{"formula": "ferroelectric orthorhombic HfO2", "case": "nearest-neighbor V_O–Al_Hf pair, charge 0, spin 1/2, on the O site with 4 Hf at a mean 2.18 Å, about C1 symmetry, nucleus: Hf with 6 O at 2.03 to 2.25 Å, 3.42 Å from the atom with the most spin", "xc": "DFT-HSE06", "remark": "hardly checked against measurements for such a metal; the electron may be partly the host's own; the orbital term is left out, and may be large; the isotropic part lacks core polarization", "principal ¹⁷⁷Hf hyperfine value (smallest in size) [MHz]": 14.9, "principal ¹⁷⁷Hf hyperfine value (middle in size) [MHz]": 18.0, "principal ¹⁷⁷Hf hyperfine value (largest in size) [MHz]": 37.7}
{"formula": "reaction Ni(CH2CHCH2)(Cp)* → Ni(CH2CCH2)(Cp)* + H* on Ni-terminated δ-Ni2Si(100) (axes b < a < c) precovered with 7.6 H per nm²", "case": "1.05 nm² cell", "xc": "harmonic transition-state theory on rev-vdW-DF2", "remark": "this method missed its lab check on clean surfaces' barriers; the surface itself rearranges; the layer rearranges into a higher form than its reference, and a lower one may exist; only an estimate, as no saddle converged; may be too fast, as any rise to the separated fragments isn't counted", "log10 of the reaction probability per collision from the gas (300 °C, if the layer doesn't block it)": 0.0}